Simulation summary

| crystal | symmetry | case | method | result |
|---|---|---|---|---|
| CoNi2AgAl4 | P4/mmm, tetragonal | neutral vacant Ni site, 32-atom cell | GGA-PBEsol | density of states within about 0.4 eV of the Fermi level 0.463 states/eV per atom; spin polarisation near the Fermi level -4.42 %; net spin moment of the cell 1.309 μB; largest spin moment on one atom 0.312 μB |
| Ga4N3As | Pm, monoclinic | neutral vacant N site (site 4 of 6), 32-atom cell | r²SCAN | density of states within about 0.4 eV of the Fermi level 0.108 states/eV per atom |
| Hf2ZrTaS8 | C2/m, monoclinic | neutral vacant S site (next to 2 Hf and 1 Zr), 36-atom cell | rVV10 | density of states within about 0.4 eV of the Fermi level 0.401 states/eV per atom |
| ordered HfNiSi0.5Ge1.5 | Pm, monoclinic | - | HSE | density of states within about 0.4 eV of the Fermi level 0.223 states/eV per atom; energy of mixing from HfNiSi2 and HfNiGe2 in the Cmcm structure 6.263 meV/atom |
| Sr3Zn8Ga3 | P-1, triclinic | neutral native Zn interstitial, 28-atom cell | HSE | density of states within about 0.4 eV of the Fermi level 0.327 states/eV per atom |
| ordered Hf0.5Ti0.5Te2 | P-3m1, trigonal | - | HSE06+D3(BJ) | density of states within about 0.4 eV of the Fermi level 0.275 states/eV per atom |
| VRh6Ga | P4/mmm, tetragonal | Ag at the Rh position (next to 8 Rh and 4 V), 1 in 24 | HSE | density of states within about 0.4 eV of the Fermi level 0.486 states/eV per atom |
| InSb2Se | - | neutral vacant In site in a sheet, 36-atom cell | GGA-PBEsol | density of states within about 0.4 eV of the Fermi level 0.377 states/eV per atom |
| In3Ga3PSb5 | Pmm2, orthorhombic | neutral vacant In site (next to 4 Sb), 24-atom cell | TASK | density of states within about 0.4 eV of the Fermi level 0.305 states/eV per atom |
| Ta4W3Ir | Pmmm, orthorhombic | - | HSE | density of states within about 0.4 eV of the Fermi level 0.408 states/eV per atom |
| CaNbO3 | R3c, rhombohedral | Ag at the Ca position, 1 in 6 | r²SCAN+rVV10 | density of states within about 0.4 eV of the Fermi level 0.294 states/eV per atom |
| Nb5Se4 | I4/m | S substituting for Se, 1 in 12 | HSE | density of states within about 0.4 eV of the Fermi level 0.404 states/eV per atom |
| Fe5C2 | C2/c, monoclinic | - | GGA-PBEsol | density of states within about 0.4 eV of the Fermi level 0.943 states/eV per atom; spin polarisation near the Fermi level -11.22 %; largest spin moment on one atom 1.947 μB |
| BaMgAu2Ga | I-4m2, tetragonal | neutral vacant Au site, 25-atom cell | r²SCAN+D3(BJ) | density of states within about 0.4 eV of the Fermi level 0.511 states/eV per atom |
| HgGeTe | P3m1, trigonal | - | LDA | density of states within about 0.4 eV of the Fermi level 0.268 states/eV per atom |
| Sr3Cu2Zn2As4 | P-3m1 | - | SCAN+rVV10 | density of states within about 0.4 eV of the Fermi level 0.050 states/eV per atom |
| TaIr2Ga | P4/mmm, tetragonal | neutral interstitial H, 32-atom cell | GGA-PBEsol | density of states within about 0.4 eV of the Fermi level 0.365 states/eV per atom |
| Pt9ZnIn2 | P4/mmm, tetragonal | Ga at the In position, 1 in 4 | r²SCAN | density of states within about 0.4 eV of the Fermi level 0.680 states/eV per atom |
| SrMg2Pt | R3m | In substituting for Mg (site 2 of 2), 12.5% In | r²SCAN | density of states within about 0.4 eV of the Fermi level 0.509 states/eV per atom |
| PtPd3Au2 | P4/mmm, tetragonal | neutral Pt-on-Au antisite, 24-atom cell | r²SCAN+SOC | density of states within about 0.4 eV of the Fermi level 1.058 states/eV per atom |
| GeSi3C3Sn | P1, triclinic | neutral native Sn interstitial, 32-atom cell | r²SCAN | density of states within about 0.4 eV of the Fermi level 0.130 states/eV per atom |
| Ag2CuAl | P2/m, monoclinic | - | r²SCAN | density of states within about 0.4 eV of the Fermi level 0.270 states/eV per atom |
| ordered Sr0.5Ca0.5IrSi | P4mm, tetragonal | Co at the Ir position, 1 in 8 | HISS | density of states within about 0.4 eV of the Fermi level 0.361 states/eV per atom |
| GeSi7C7Sn | Cm, monoclinic | neutral Sn-on-Si antisite (site 2 of 7), 48-atom cell | HSE | density of states within about 0.4 eV of the Fermi level 0.065 states/eV per atom |
| TaW4Mo | P21/m | Sc substituting for Ta, 1 in 4 | rev-vdW-DF2 | density of states within about 0.4 eV of the Fermi level 0.464 states/eV per atom |
| LaCr2Si2C | P4/mmm, tetragonal | neutral vacant La site, 24-atom cell | GGA-PBEsol | density of states within about 0.4 eV of the Fermi level 0.693 states/eV per atom; spin polarisation near the Fermi level 5.59 %; net spin moment of the cell 3.697 μB; largest spin moment on one atom 0.466 μB |
| orthorhombic Cu2GeSe3 | - | P at the Cu position, 1 in 10 | HSE12s | density of states within about 0.4 eV of the Fermi level 0.031 states/eV per atom |
| Hf6CN2 | P-31m, trigonal | - | r²SCAN | density of states within about 0.4 eV of the Fermi level 0.637 states/eV per atom |
| Sc6Ru5Sn | C2/m, monoclinic | Lu at the Sc position (9-fold site), 1 in 12 | GGA-PBEsol | density of states within about 0.4 eV of the Fermi level 0.443 states/eV per atom |
| MgGa3 | I4/mmm | neutral Ga vacancy (site 1 of 2), 36-atom cell | LDA | density of states within about 0.4 eV of the Fermi level 0.378 states/eV per atom |
| CaRhN | P4/mmm | Cl substituting for N, 1 in 8 | r²SCAN+rVV10 | density of states within about 0.4 eV of the Fermi level 0.408 states/eV per atom |
| Nb6O | C2/m, monoclinic | neutral vacant Nb site (site 1 of 2), 28-atom cell | HSE | density of states within about 0.4 eV of the Fermi level 0.633 states/eV per atom |